DFT results

Within HSE, V_Ga near the Si3N4/Al0.25Ga0.75N interface on the polar faces of Al0.25Ga0.75N (in the Al0.25Ga0.75N layer, 3.2 Å from its metal-polar (0001) boundary with Si3N4 (interface 1)) (remark: one site in one model; the defect moves or rebonds away from this site; this method missed its lab check) is found to have a Fermi level position above the Al0.25Ga0.75N VBM where the stable charge state changes between +4 and +3 of 0.16 eV and a Fermi level position above the Al0.25Ga0.75N VBM where the stable charge state changes between +3 and 0 of 0.99 eV.
Within r²SCAN, an Al vacancy near the interface of SiO2 on polar Al0.25Ga0.75N surfaces (IF 1, metal-face (0001) Al0.25Ga0.75N against SiO2, depth 3.1 Å in Al0.25Ga0.75N, NN: 4 N) (remark: one site in one model; one charge is only metastable; the defect moves or rebonds away from this site; not converged with the cell's size; an unsure charge correction; the same calculation in HSE06 missed its lab check) is found to have a Fermi level position above the Al0.25Ga0.75N VBM where the stable charge state changes between +4 and +3 of -0.35 eV.